CuV(PO4)2 in P-1, no. 2; r2SCAN+U+rVV10; heat of formation -2.20 eV atom⁻¹
Co2MnAl in Fm-3m, no. 225, point defect V_Co (q = 0), Co-rich chemical potentials; r2SCAN; defect formation enthalpy ΔHf 1.73 eV